| formula | symmetry | system | functional | remark | surface energy σ [J/m2] |
|---|---|---|---|---|---|
| Ir₄Sc₅Mg(110) surface | P4/mmm, no. 123 | 8.9-Å-thick slab | r²SCAN+SOC | doubtful: it includes the strain energy of another functional's geometry | 1.71 |